Computed values

We ran DD-PBE0 on interstitial H in amorphous In-Al-Zn-O with an In:Al:Zn atomic ratio of 3:1:2 (mean over sites) (remark: a learned potential made the glass; not checked against measurements; in r2SCAN it would probably ionise first at some sites; a larger cell would probably lower r2SCAN's barrier at most sites) and found that its lowest elementary-step barrier for H leaving a metal to become a hydroxyl, charge -1 is 1.19 eV.
We ran r2SCAN+rVV10 on polar o-Hf0.5Zr0.5O2 co-doped on the cation sublattice with Sc (9.38%) and P (9.38%) (stress-free, one quasi-random Hf13Zr13Sc3P3O64 cell) (remark: not checked against measurements) and found that its mean optical dielectric constant is 4.66.
We ran r2SCAN+rVV10//rev-vdW-DF2 on the reaction ZrI2* + H* → ZrI* + HI* on Al-terminated D023-ZrAl3(110) (remark: the same calculation in rev-vdW-DF2 missed its lab check; the path's real top is probably higher; only an estimate, as no saddle converged; the top lies below the separated reactants or products) and found that its activation energy relative to the separately adsorbed reactants is 2.09 eV.
When substitutional sulfur on the oxygen site next to an oxygen self-interstitial in quartz (silica) (#154) (charge -1, spin 1/2, about C1 symmetry, nucleus: Si with 4 O at 1.59 to 1.64 Å, 2.89 Å from the atom with the most spin) is calculated with r2SCAN on HSE06 geometries (remark: this charge is never the stable one; the isotropic part lacks core polarization), the Fermi-contact hyperfine coupling a for silicon-29 is 12.6 MHz and the anisotropic ²⁹Si hyperfine constant b (A∥ = a + 2b) is -0.32 MHz.
When Si–N bond cleavage in the silicon nitride cluster model Si(NH2)(OH)2-NH2 by HF with HCl in aqueous solution (3 further explicit waters, etchant at 1 mol/L, its parts already together, a second alternative to the lowest path found, associative path) is calculated with ωB97M-V/SMD//B3LYP-D4 (remark: this method missed its lab check; ωB97M-V's Si-N barriers are far below those from measured etch rates), the Δ‡G at 25 °C (greatest increase from the reactants or any preceding local minimum) is 46.6 kJ mol⁻¹.
When Ca on Al's site next to Ge on Al's site in α-Al2O3 (R-3c) (charge +1, spin 1/2, about C1 symmetry, nucleus: Al with 6 O at 1.80 to 2.01 Å, 1.99 Å from the atom with the most spin) is calculated with DFT-HSE06 (remark: the sign means little, as η is near 1), the aluminum-27 nuclear quadrupole coupling eQV_zz/h is -3.98 MHz and the EFG asymmetry parameter η is 0.94.
We ran RPBE at r2SCAN's lattice on Mg on Ga's site next to Mn on Ga's site in wurtzite GaN (P63mc) (charge -1, Cs symmetry, local vibrational mode: the 3rd highest of 4, in a phonon gap) (remark: its lab check passed, but had no case like this) and found that its ω_harm is 356 1/cm.
We ran r2SCAN with half a core hole on an O atom (of a hydroxyl; neighbours Ga at 1.89 Å (which has 4 O), Ga at 1.92 Å (4 O); H at 0.982 Å; 0.98 Å from the defect) at interstitial H (charge +1; as a hydroxyl; nearest metals Ga at 2.4 Å, Ga at 2.5 Å, Ga at 2.6 Å, Zn at 2.9 Å and Zn at 3.1 Å) in Ga-Zn-O in the amorphous phase (Ga:Zn at. ratio 1:1) (remark: such values missed their lab check; a learned potential made the glass; includes a lasting rearrangement of the glass) and found that its chemical shift of the O K absorption edge onset vs. the same atom with the defect absent is 1.51 eV and its O K-edge XANES centroid shift (same atom, with defect minus without) is 1.23 eV.
We ran r2SCAN-D4/SMD//B3LYP-D4 on Ge–Ge bond rupture on OH⁻ attack in aqueous medium (germanium represented by the cluster Ge(GeH3)(OH)2–GeH3) (1 further explicit water, etchant at 1 mol/L, associative path) (remark: this method missed its lab check; with so few waters the separated reactants lie too high, so the etchant seems too reactive) and found that its relative Gibbs energy of the post-reaction complex (25 °C, separated reactants as zero) is -16.5 kJ mol⁻¹.
We ran optB86b-vdW on r2SCAN geometries on substitutional zinc on the rhodium site in rhodium aluminide (RhAl) (#221) (remark: not checked against measurements) and found that its Zn impurity formation energy, referenced to bulk Zn and bulk Rh is 2.69 eV.
When an ordered monolayer of the sulfonic acid C10H5F17O3S (R-SO3H → RSO3* + ½ H2, R = 1H,1H,2H,2H-perfluorodecyl) on bare Cu(100) (3.16 molecules per nm², 1 per cell) is calculated with rev-vdW-DF2 (remark: this kind of calculation missed its lab check; such changes were mostly too negative), the work function change upon coating is -0.06 eV.
We ran LDA on r2SCAN+rVV10 geometries on a polar o-phase (Pca21) Hf0.5Zr0.5O2(001) capacitor with SrO-terminated SrVO3(001) top and bottom electrodes shorted together (8 cation planes thick, ordered alloy, cubic perovskite SrVO3 strained to fit the film, abrupt single-domain model, polarization counted from cubic fluorite) (remark: the same calculation in HSE06 missed its lab check; the electrode is strained by up to 6.8%; sensitive to spin) and found that its E_C − E_F at the interface that the polarisation points away from is 1.30 eV, its E_C − E_F at the interface that the polarisation points towards is 2.02 eV, its hole SBH at the interface on the tail side of the polarization vector is 2.70 eV and its Schottky barrier for holes Φ_Bp (P toward the contact) is 1.98 eV.
We ran RPBE on a 4-atom Mn cluster on TiN(111), with a full layer of O in the places of the next N (unreacted with the surface) (remark: the same calculation in r2SCAN+rVV10 missed its lab check; an idealized termination) and found that its energy change on going from the flat-lying to the heaped or upright form is 0.00 eV.
When Cu on Y's site in cubic Y2O3 (Ia-3) (charge +2, spin 1, on the Y site with 6 O at a mean 2.28 Å, about C1 symmetry, nucleus: O with 1 Cu at 1.89 Å and 3 Y at 2.35 to 2.77 Å, 3.0 Å from the atom with the most spin) is calculated with PBEsol on HSE06 geometries (remark: a lower, rearranged state exists), the ¹⁷O hyperfine coupling (A_xx + A_yy + A_zz)/3 is -2.45 MHz, the anisotropic ¹⁷O hyperfine coupling constant b (A∥ = a + 2b) is -6.46 MHz, the C_Q(¹⁷O) is -7.25 MHz and the Voronoi spin population of the atom is 0.090 electrons.
When niobium impurity atoms dissolved in hafnium nitride (HfN) (#225) (rich limits set by the pure elements or spontaneous vacancies, ignoring other compounds) is calculated with PBEsol on r2SCAN geometries (remark: not checked against measurements), the Q_int (equilibrium, Hf-rich, from the most stable site) is 11.80 eV and the Q_int (equilibrium, N-rich, from the most stable site) is 13.70 eV.
When an O atom (bonded to 4 Hf at 2.14 to 2.31 Å; 2.3 Å from the defect's centre; 5.2 Å into the monoclinic HfO2 from the interface) at an O vacancy (charge +1; spin moment 1 μB; 5.9 Å into the monoclinic HfO2 from the interface) in a stack of m-phase HfO2(001) on an amorphous SiO2 layer is calculated with r2SCAN ΔSCF on HSE06 geometries (remark: atoms' shifts narrowly missed their lab check; one small model of the interface; the mean of any spin-split line), the defect-induced shift in the O 1s binding energy of the same atom is 0.45 eV.